Relaxed structures from a DFT study of these cases:
- B on Si's site with added H near the interface of nitrided SiO2 on 4H-SiC(11-20)
- B on Si's site near the interface of nitrided SiO2 on 4H-SiC(11-20)

They can include metastable forms and reference structures, such as a clean host or a free molecule. Learned potentials proposed many of the starting structures, and made any amorphous part.

A periodic cell (BC68H5N12O60Si106, charge +1, net moment 1 μB), relaxed in r2SCAN:
252
Lattice="10.6618 0 0 0 10.0772 0 0.2082 1.0451 27.3764" pbc="T T T"
Si 2.636 0.173 0.583
C 2.725 2.133 0.554
Si 0.95 2.884 0.623
Si 8.018 0.404 0.714
Si 9.95 5.39 0.667
Si 6.199 7.819 0.699
C 6.304 9.693 0.695
Si 6.269 2.858 0.77
N 0.875 4.646 0.849
Si 4.588 5.29 0.765
Si 0.936 7.845 0.759
N 1.007 9.607 0.848
N 7.853 2.154 0.906
N 6.211 4.609 0.893
N 4.625 7.041 0.904
N 10.011 7.139 0.896
C 0.042 2.132 2.128
C 8.935 4.672 2.118
C 3.618 9.663 2.123
Si 0.075 0.243 2.16
Si 5.376 0.268 2.188
C 5.348 2.151 2.24
Si 3.581 2.748 2.189
Si 8.912 2.782 2.165
C 3.583 4.645 2.214
Si 1.819 5.277 2.192
Si 7.165 5.289 2.187
C 1.874 7.158 2.216
C 7.205 7.176 2.15
Si 3.646 7.757 2.197
Si 8.98 7.803 2.171
C 8.962 9.705 2.153
Si 2.721 0.222 3.7
Si 8.071 0.253 3.724
C 2.695 2.121 3.722
C 8.064 2.155 3.746
Si 0.916 2.756 3.712
C 0.935 4.648 3.744
Si 9.819 5.288 3.715
C 9.83 7.187 3.746
Si 0.959 7.797 3.746
Si 6.3 7.803 3.725
C 0.939 9.69 3.738
C 6.286 9.695 3.725
Si 6.269 2.772 3.753
C 6.286 4.665 3.754
Si 4.492 5.278 3.752
C 4.518 7.178 3.762
Si 0.063 0.244 5.276
Si 5.397 0.243 5.265
C 0.051 2.137 5.272
C 5.382 2.138 5.285
Si 3.596 2.754 5.268
Si 8.935 2.767 5.282
C 3.606 4.644 5.287
C 8.941 4.655 5.27
Si 1.823 5.277 5.278
Si 7.161 5.289 5.283
C 1.842 7.173 5.286
C 7.175 7.181 5.279
Si 3.623 7.801 5.284
Si 8.952 7.805 5.28
C 3.614 9.689 5.262
C 8.945 9.693 5.275
C 2.717 2.135 6.818
C 8.049 2.141 6.826
Si 0.934 2.761 6.814
Si 6.266 2.766 6.819
C 0.944 4.648 6.822
C 6.277 4.655 6.824
Si 4.492 5.281 6.822
Si 9.826 5.285 6.812
C 4.505 7.176 6.828
C 9.835 7.178 6.822
Si 0.953 7.801 6.82
Si 6.285 7.805 6.82
C 0.946 9.688 6.827
C 6.277 9.69 6.812
Si 2.725 10.32 6.811
Si 8.059 10.325 6.815
C 5.382 2.138 8.352
C 10.715 2.136 8.359
Si 3.599 2.76 8.365
Si 8.932 2.763 8.367
C 3.609 4.649 8.36
C 8.943 4.651 8.356
Si 1.826 5.281 8.36
Si 7.163 5.291 8.358
C 1.839 7.175 8.355
C 7.173 7.182 8.367
Si 3.618 7.803 8.365
Si 8.953 7.804 8.363
C 3.609 9.691 8.36
C 8.944 9.691 8.358
Si 5.392 10.321 8.35
Si 10.724 10.321 8.373
C 2.712 2.135 9.914
C 8.044 2.14 9.91
Si 0.93 2.757 9.908
Si 6.262 2.773 9.886
C 0.944 4.647 9.898
C 6.278 4.655 9.888
Si 4.496 5.284 9.896
Si 9.825 5.28 9.9
C 4.515 7.177 9.894
C 9.837 7.174 9.899
Si 0.966 7.798 9.903
Si 6.285 7.802 9.921
C 0.947 9.685 9.925
C 6.277 9.692 9.888
Si 2.725 10.315 9.916
Si 8.058 10.322 9.904
C 10.71 2.13 11.444
C 5.371 2.177 11.409
C 8.937 4.641 11.44
C 3.619 4.663 11.432
Si 1.835 5.276 11.436
Si 7.159 5.26 11.431
C 1.88 7.18 11.416
C 8.938 9.689 11.441
Si 5.381 10.373 11.397
Si 3.584 2.777 11.46
Si 8.926 2.751 11.464
C 7.148 7.169 11.479
Si 3.689 7.792 11.463
Si 8.956 7.793 11.45
C 3.618 9.696 11.46
Si 10.722 10.308 11.485
B 6.391 7.267 12.893
C 8.031 2.145 13.033
C 2.675 2.154 13.046
Si 0.895 2.721 13.023
Si 6.25 2.771 12.976
C 0.94 4.631 12.982
C 6.271 4.63 12.999
Si 4.495 5.279 12.995
Si 9.851 5.281 12.963
C 4.726 7.151 12.985
C 9.914 7.168 12.957
Si 1.03 7.8 12.978
C 6.273 9.928 12.953
Si 2.719 10.342 13.021
Si 8.08 10.33 13.009
C 0.958 9.681 13.082
H 6.071 8.878 13.162
N 7.268 7.067 14.108
N 2.113 7.125 14.193
N 10.573 1.992 14.325
N 5.225 2.223 14.29
N 3.493 4.649 14.313
N 8.988 9.565 14.327
Si 1.896 5.408 14.411
Si 3.718 7.814 14.449
Si 8.868 7.8 14.379
Si 5.344 10.562 14.42
Si 8.997 2.764 14.542
Si 3.634 2.909 14.488
C 9 4.658 14.54
Si 7.232 5.337 14.459
C 3.693 9.692 14.474
Si 10.589 10.311 14.573
H 3.16 9.976 15.393
O 6.359 10.144 15.59
O 0.9 5.25 15.711
O 9.512 7.109 15.726
H 8.403 2.261 15.799
O 6.469 4.917 15.813
Si 9.946 5.521 15.914
O 4.254 7.318 15.893
O 3.126 2.538 16.002
O 0.425 9.87 16.08
O 4.163 4.683 17.127
Si 5.747 5.043 17.241
Si 6.413 10.021 17.176
Si 3.333 3.329 17.428
O 9.527 5.059 17.401
Si 4.668 7.591 17.431
O 5.158 9.117 17.626
O 7.797 9.342 17.584
Si 0.537 9.965 17.719
O 6.418 1.414 17.789
O 5.865 6.557 17.776
O 0.405 1.446 18.094
O 1.895 3.592 18.085
O 6.412 3.993 18.262
O 1.966 9.427 18.251
O 3.434 7.329 18.437
O 4.219 2.503 18.512
O 10.091 9.145 18.584
Si 5.828 2.562 18.732
Si 0.937 2.659 19.004
Si 9.861 5.015 18.985
Si 8.534 9.28 19.018
O 0.427 6.031 19.305
Si 2.753 8.495 19.327
O 10.303 3.524 19.426
O 7.889 8.018 19.791
O 8.607 5.485 19.904
O 8.265 10.587 19.946
O 3.952 9.294 20.052
O 6.3 2.324 20.24
O 1.801 2.145 20.264
O 1.79 7.893 20.481
Si 0.66 6.776 20.73
Si 8.431 6.859 20.767
Si 7.205 1.195 20.971
O 9.902 7.393 21.224
Si 4.56 9.767 21.468
O 6.146 10.134 21.457
Si 2.347 1.823 21.736
O 3.74 1.028 21.823
O 1.039 5.699 21.886
O 7.465 6.624 22.033
O 8.056 1.949 22.13
O 1.174 0.962 22.464
O 4.299 8.578 22.534
O 2.646 3.157 22.611
O 9.688 4.105 22.637
O 7.007 4.212 22.937
Si 8.33 3.271 23.034
Si 0.186 5.146 23.151
Si 6.841 5.789 23.287
O 5.305 6.3 23.555
Si 4.943 7.877 23.834
O 10.183 6.357 23.964
O 6.395 8.532 24.052
Si 1.026 10.836 24.059
Si 2.318 3.384 24.178
O 1.209 4.538 24.238
O 10.14 10.711 24.437
O 1.913 9.58 24.517
O 8.593 2.788 24.569
O 7.69 5.98 24.667
O 1.655 2.051 24.812
O 8.892 8.256 25.044
O 7.564 10.522 25.024
O 3.605 3.74 25.077
Si 9.1 6.655 25.101
O 4.017 8.217 25.135
Si 8.902 1.332 25.186
Si 7.437 8.931 25.188
Si 2.857 9.167 25.758
Si 4.046 3.994 26.602
O 9.538 6.122 26.573
O 6.914 8.395 26.62
O 3.397 10.487 26.611
O 9.18 1.321 26.778
O 5.598 3.475 26.824
H 0.408 3.615 26.771
O 4.112 5.622 26.839
O 1.895 8.367 26.793
H 5.975 11.083 27.178

A periodic cell (BC68H5N12O60Si106, charge +1, net moment 1 μB), relaxed in r2SCAN:
252
Lattice="10.6618 0 0 0 10.0772 0 0.2082 1.0451 27.3764" pbc="T T T"
Si 2.64 0.169 0.584
C 2.73 2.129 0.557
Si 0.955 2.878 0.625
Si 8.024 0.399 0.713
Si 9.955 5.384 0.67
Si 6.202 7.814 0.701
C 6.309 9.688 0.695
Si 6.273 2.852 0.772
N 0.88 4.64 0.849
Si 4.593 5.284 0.768
Si 0.941 7.839 0.759
N 1.012 9.602 0.849
N 7.857 2.149 0.907
N 6.216 4.604 0.895
N 4.629 7.035 0.907
N 10.016 7.134 0.896
C 0.047 2.125 2.129
C 8.94 4.666 2.12
C 3.623 9.657 2.124
Si 0.079 0.237 2.159
Si 5.381 0.262 2.188
C 5.353 2.145 2.241
Si 3.586 2.742 2.192
Si 8.916 2.776 2.167
C 3.587 4.64 2.216
Si 1.823 5.27 2.194
Si 7.169 5.283 2.19
C 1.878 7.151 2.216
C 7.209 7.17 2.151
Si 3.65 7.751 2.199
Si 8.984 7.797 2.17
C 8.967 9.698 2.152
Si 2.725 0.216 3.699
Si 8.075 0.246 3.722
C 2.699 2.115 3.723
C 8.068 2.148 3.746
Si 0.92 2.75 3.714
C 0.939 4.642 3.745
Si 9.822 5.28 3.717
C 9.833 7.18 3.746
Si 0.962 7.79 3.745
Si 6.303 7.796 3.725
C 0.944 9.682 3.737
C 6.29 9.688 3.724
Si 6.273 2.766 3.756
C 6.289 4.659 3.757
Si 4.495 5.271 3.755
C 4.521 7.172 3.765
Si 0.066 0.237 5.273
Si 5.4 0.237 5.263
C 0.053 2.13 5.272
C 5.385 2.132 5.287
Si 3.599 2.748 5.27
Si 8.937 2.76 5.284
C 3.608 4.637 5.288
C 8.942 4.648 5.271
Si 1.824 5.269 5.28
Si 7.162 5.282 5.288
C 1.844 7.166 5.286
C 7.176 7.175 5.28
Si 3.625 7.793 5.285
Si 8.954 7.798 5.278
C 3.618 9.682 5.262
C 8.948 9.686 5.273
C 2.719 2.128 6.818
C 8.05 2.135 6.825
Si 0.936 2.754 6.815
Si 6.267 2.761 6.824
C 0.942 4.641 6.822
C 6.276 4.648 6.829
Si 4.491 5.273 6.826
Si 9.824 5.279 6.815
C 4.505 7.167 6.832
C 9.835 7.171 6.82
Si 0.954 7.793 6.818
Si 6.283 7.798 6.819
C 0.951 9.681 6.824
C 6.28 9.685 6.811
Si 2.729 10.312 6.809
Si 8.061 10.319 6.811
Si 5.395 10.321 8.348
C 5.384 2.139 8.358
C 10.714 2.128 8.355
Si 3.6 2.754 8.368
Si 8.932 2.757 8.367
C 3.605 4.643 8.364
C 8.935 4.644 8.356
Si 1.822 5.273 8.361
Si 7.154 5.283 8.369
C 1.84 7.167 8.354
C 7.165 7.173 8.368
Si 3.621 7.793 8.369
Si 8.944 7.798 8.353
C 3.617 9.681 8.358
C 8.948 9.685 8.354
Si 0.066 10.314 8.368
C 2.71 2.12 9.908
C 8.045 2.137 9.908
Si 0.928 2.748 9.904
Si 6.263 2.762 9.905
C 0.928 4.635 9.892
C 6.273 4.662 9.912
Si 4.487 5.272 9.909
Si 9.81 5.272 9.902
C 4.507 7.169 9.919
C 9.832 7.166 9.88
Si 0.948 7.791 9.889
Si 6.288 7.811 9.92
C 0.955 9.678 9.919
C 6.288 9.689 9.871
Si 2.735 10.306 9.909
Si 8.068 10.321 9.898
C 5.387 2.121 11.429
C 10.705 2.131 11.439
C 3.596 4.619 11.426
C 8.911 4.651 11.448
Si 1.815 5.253 11.43
C 1.821 7.161 11.407
Si 3.584 7.786 11.441
Si 8.99 7.811 11.423
C 8.966 9.7 11.431
Si 5.432 10.278 11.427
Si 3.587 2.733 11.46
Si 8.916 2.754 11.465
Si 7.133 5.317 11.467
C 7.171 7.237 11.488
C 3.623 9.678 11.458
Si 10.736 10.312 11.477
C 9.899 7.178 12.949
B 6.812 7.955 12.895
C 6.37 9.572 12.926
C 2.664 2.119 13.04
C 8.017 2.134 13.035
Si 0.889 2.718 13.015
Si 6.244 2.763 12.989
C 0.918 4.617 12.974
C 6.228 4.673 13.013
Si 4.417 5.232 13.007
Si 9.836 5.292 12.961
C 4.318 7.087 13.028
H 5.35 7.421 13.048
Si 0.988 7.783 12.981
Si 2.718 10.316 13.011
Si 8.099 10.307 13.006
C 0.961 9.675 13.078
N 7.346 7.24 14.11
N 5.232 2.074 14.242
N 10.57 2.023 14.325
N 3.453 4.569 14.324
N 1.943 7.088 14.281
N 9.04 9.607 14.342
Si 1.847 5.341 14.432
Si 7.22 5.468 14.403
Si 8.958 7.854 14.428
Si 5.396 10.362 14.352
Si 3.644 2.815 14.486
Si 8.979 2.786 14.539
C 8.965 4.696 14.532
Si 3.513 7.8 14.534
C 3.665 9.655 14.48
Si 10.62 10.349 14.575
H 3.202 10.057 15.393
O 6.378 10.054 15.578
O 0.872 5.123 15.735
O 9.605 7.119 15.745
H 8.397 2.288 15.803
O 6.449 5.111 15.772
Si 9.939 5.506 15.924
O 4.14 7.297 15.938
O 3.167 2.469 16.016
O 0.462 9.906 16.081
O 4.166 4.663 17.087
Si 5.737 5.077 17.207
Si 6.391 9.989 17.166
Si 3.354 3.305 17.419
O 9.504 5.072 17.416
Si 4.604 7.593 17.463
O 5.109 9.12 17.617
O 7.762 9.304 17.603
O 6.412 1.399 17.742
Si 0.532 9.983 17.723
O 5.801 6.566 17.819
O 0.375 1.457 18.114
O 1.915 3.57 18.072
O 6.447 3.986 18.154
O 1.956 9.458 18.276
O 4.251 2.52 18.523
O 3.388 7.339 18.488
O 10.08 9.141 18.557
Si 5.866 2.571 18.682
Si 0.945 2.667 19.006
Si 9.862 5.033 18.996
Si 8.53 9.271 19.018
O 0.418 6.064 19.314
O 10.328 3.551 19.436
Si 2.727 8.527 19.361
O 7.889 8.019 19.809
O 8.607 5.486 19.924
O 8.284 10.588 19.937
O 3.937 9.327 20.065
O 6.365 2.361 20.186
O 1.814 2.148 20.262
O 1.763 7.934 20.518
Si 0.651 6.795 20.747
Si 8.426 6.861 20.785
Si 7.226 1.218 20.948
O 9.891 7.399 21.251
O 6.147 10.174 21.433
Si 4.567 9.795 21.473
Si 2.349 1.835 21.739
O 3.749 1.052 21.848
O 1.04 5.71 21.893
O 7.455 6.626 22.045
O 8.067 1.961 22.12
O 1.177 0.969 22.461
O 4.32 8.595 22.53
O 2.634 3.174 22.612
O 9.691 4.112 22.643
O 7.007 4.213 22.947
Si 8.335 3.276 23.036
Si 0.189 5.154 23.158
Si 6.836 5.789 23.299
O 5.302 6.304 23.563
Si 4.95 7.885 23.832
O 10.182 6.363 23.97
O 6.405 8.533 24.05
Si 1.027 10.84 24.056
Si 2.315 3.391 24.182
O 1.21 4.549 24.249
O 10.14 10.709 24.433
O 1.915 9.585 24.516
O 8.596 2.786 24.569
O 7.688 5.982 24.676
O 1.651 2.056 24.811
O 7.566 10.523 25.029
O 3.607 3.737 25.079
Si 9.1 6.655 25.109
O 4.021 8.225 25.131
O 8.897 8.257 25.056
Si 8.905 1.331 25.186
Si 7.441 8.932 25.192
Si 2.859 9.171 25.755
Si 4.051 3.99 26.603
O 9.539 6.116 26.577
O 6.911 8.391 26.619
O 3.401 10.488 26.609
O 9.187 1.319 26.778
O 5.602 3.471 26.826
H 0.414 3.608 26.773
O 4.117 5.617 26.84
O 1.901 8.366 26.79
H 5.981 11.077 27.178

A periodic cell (BC68H5N12O60Si106, charge -2), relaxed in r2SCAN:
252
Lattice="10.6618 0 0 0 10.0772 0 0.2082 1.0451 27.3764" pbc="T T T"
Si 2.634 0.174 0.601
C 2.72 2.135 0.559
Si 0.944 2.883 0.636
Si 8.018 0.406 0.723
Si 9.947 5.39 0.673
Si 6.201 7.819 0.712
C 6.303 9.693 0.7
Si 6.261 2.856 0.782
N 0.873 4.646 0.847
Si 4.585 5.29 0.779
Si 0.938 7.843 0.773
N 1.005 9.607 0.849
N 7.848 2.156 0.905
N 6.209 4.609 0.893
N 4.625 7.042 0.903
N 10.01 7.14 0.895
C 0.037 2.129 2.128
C 8.931 4.67 2.115
C 3.617 9.661 2.126
Si 0.074 0.239 2.173
Si 5.375 0.265 2.202
C 5.343 2.148 2.24
Si 3.578 2.747 2.204
Si 8.907 2.78 2.175
C 3.579 4.644 2.217
Si 1.815 5.274 2.204
Si 7.161 5.286 2.198
C 1.873 7.155 2.22
C 7.204 7.173 2.151
Si 3.646 7.754 2.211
Si 8.979 7.8 2.182
C 8.96 9.702 2.152
Si 2.717 0.219 3.717
Si 8.067 0.248 3.737
C 2.689 2.118 3.722
C 8.06 2.152 3.744
Si 0.913 2.752 3.725
C 0.931 4.645 3.743
Si 9.817 5.283 3.728
C 9.828 7.185 3.746
Si 6.296 7.799 3.739
C 0.935 9.687 3.738
C 6.283 9.692 3.726
Si 6.266 2.767 3.764
C 6.282 4.662 3.753
Si 4.49 5.275 3.765
C 4.514 7.176 3.764
Si 0.955 7.794 3.76
Si 0.057 0.238 5.29
Si 5.391 0.237 5.28
C 0.045 2.132 5.27
C 5.376 2.133 5.281
Si 3.594 2.749 5.28
Si 8.933 2.76 5.292
C 3.599 4.64 5.285
C 8.934 4.65 5.266
Si 1.822 5.272 5.29
Si 7.159 5.283 5.294
C 1.838 7.17 5.286
C 7.171 7.177 5.274
Si 3.618 7.795 5.298
Si 8.946 7.799 5.292
C 3.61 9.685 5.263
C 8.941 9.688 5.274
C 2.71 2.13 6.813
C 8.042 2.135 6.82
Si 0.934 2.754 6.823
Si 6.264 2.759 6.827
C 0.936 4.643 6.818
C 6.269 4.648 6.818
Si 4.491 5.275 6.832
Si 9.824 5.278 6.822
C 4.499 7.171 6.826
C 9.832 7.172 6.818
Si 0.946 7.794 6.832
Si 6.277 7.796 6.828
C 0.943 9.683 6.825
C 6.272 9.685 6.812
Si 2.719 10.313 6.826
Si 8.05 10.316 6.827
C 5.373 2.133 8.342
C 8.933 4.643 8.349
C 7.167 7.171 8.349
C 10.707 2.128 8.352
Si 3.598 2.754 8.37
Si 8.93 2.754 8.373
C 3.599 4.643 8.354
Si 1.824 5.274 8.367
Si 7.157 5.28 8.367
C 1.833 7.169 8.352
Si 3.612 7.794 8.38
Si 8.941 7.792 8.368
C 3.605 9.684 8.359
C 8.94 9.682 8.354
Si 5.384 10.315 8.367
Si 10.716 10.311 8.384
C 2.703 2.127 9.902
C 8.035 2.129 9.896
Si 0.925 2.748 9.911
Si 6.258 2.756 9.891
C 0.932 4.637 9.89
C 6.268 4.648 9.885
Si 4.496 5.278 9.9
Si 9.815 5.272 9.905
C 4.508 7.173 9.896
C 9.83 7.166 9.891
Si 0.953 7.787 9.91
Si 6.286 7.796 9.92
C 0.944 9.678 9.924
C 6.273 9.682 9.88
Si 2.723 10.306 9.928
Si 8.048 10.309 9.91
C 5.376 2.122 11.396
C 10.688 2.122 11.432
C 3.616 4.647 11.424
C 8.91 4.639 11.43
Si 1.835 5.262 11.432
Si 7.133 5.321 11.441
C 1.865 7.168 11.413
Si 8.925 7.791 11.443
C 8.935 9.685 11.436
Si 8.901 2.741 11.464
Si 3.591 2.751 11.455
C 7.128 7.214 11.465
Si 3.671 7.785 11.483
C 3.61 9.684 11.46
Si 5.412 10.282 11.459
Si 10.707 10.298 11.49
Si 6.234 2.769 12.949
Si 9.837 5.285 12.945
C 9.896 7.169 12.948
B 6.332 7.768 12.928
C 2.643 2.126 13.014
C 7.996 2.106 13.021
Si 0.874 2.708 13.01
C 0.924 4.616 12.965
C 6.255 4.639 12.969
Si 4.503 5.314 12.986
C 4.679 7.194 12.996
Si 1.007 7.779 12.979
C 6.291 9.58 12.972
Si 2.714 10.314 13.028
Si 8.023 10.262 13.01
C 0.948 9.667 13.085
N 7.274 7.138 14.081
N 5.18 2.151 14.17
N 2.07 7.096 14.208
N 10.551 1.989 14.317
N 3.485 4.617 14.283
N 8.987 9.569 14.334
Si 3.627 2.865 14.427
Si 1.888 5.374 14.397
Si 7.209 5.425 14.379
Si 8.847 7.808 14.391
Si 5.373 10.451 14.388
Si 8.959 2.76 14.52
C 8.972 4.663 14.504
Si 3.684 7.787 14.469
C 3.675 9.659 14.498
Si 10.57 10.307 14.571
H 3.168 9.992 15.412
O 6.449 4.957 15.726
O 0.887 5.186 15.698
O 9.55 7.097 15.713
O 6.277 10.516 15.693
H 8.385 2.277 15.792
O 3.087 2.465 15.933
Si 9.935 5.502 15.867
O 4.202 7.224 15.91
O 0.419 9.862 16.089
H 6.745 8.312 16.245
Si 6.541 9.601 17.023
O 4.176 4.55 17.063
Si 5.765 4.878 17.164
Si 3.354 3.206 17.368
O 9.517 5.042 17.369
Si 4.701 7.451 17.44
O 8.119 9.5 17.547
O 5.165 8.953 17.734
Si 0.589 9.929 17.719
O 5.821 6.336 17.85
O 6.459 3.677 17.986
O 6.396 0.934 18.057
O 0.445 1.41 18.11
O 1.939 3.541 18.066
O 2.046 9.394 18.189
O 4.233 2.35 18.427
O 3.441 7.215 18.466
Si 5.865 2.288 18.612
O 10.247 9.128 18.729
Si 9.854 5.006 18.94
Si 0.954 2.651 18.979
Si 8.654 9.35 19.024
O 0.422 6.017 19.28
Si 2.798 8.446 19.275
O 10.318 3.523 19.394
O 7.934 8.066 19.741
O 8.604 5.491 19.869
O 3.944 9.265 20.065
O 8.405 10.59 20.063
O 6.344 2.353 20.178
O 1.792 2.18 20.282
O 1.8 7.886 20.446
Si 0.666 6.781 20.686
Si 8.434 6.886 20.702
Si 7.23 1.224 20.922
O 9.906 7.372 21.214
Si 4.587 9.788 21.427
O 6.167 10.159 21.43
Si 2.368 1.834 21.724
O 3.764 1.051 21.795
O 1.048 5.711 21.867
O 7.462 6.654 21.981
O 8.023 1.986 22.142
O 1.204 0.972 22.474
O 4.319 8.636 22.545
O 2.67 3.159 22.622
O 9.671 4.144 22.644
O 6.997 4.254 22.942
Si 8.312 3.3 23.027
Si 0.188 5.176 23.129
Si 6.854 5.839 23.25
O 5.319 6.344 23.542
Si 4.956 7.92 23.828
O 10.216 6.393 23.966
O 6.412 8.557 24.062
Si 1.031 10.857 24.062
Si 2.319 3.399 24.177
O 1.204 4.548 24.217
O 10.139 10.752 24.43
O 1.898 9.593 24.539
O 8.581 2.82 24.57
O 7.712 6.031 24.628
O 1.658 2.069 24.821
O 7.569 10.545 25.03
O 3.598 3.761 25.085
Si 9.121 6.685 25.093
O 4.021 8.242 25.132
O 8.912 8.288 25.055
Si 8.899 1.366 25.186
Si 7.451 8.954 25.201
Si 2.857 9.179 25.769
Si 4.038 3.999 26.616
O 9.542 6.137 26.564
O 6.923 8.408 26.624
O 3.397 10.499 26.614
O 9.179 1.34 26.776
O 5.591 3.479 26.826
H 0.412 3.622 26.774
O 4.11 5.627 26.843
O 1.902 8.37 26.799
H 5.971 11.082 27.186
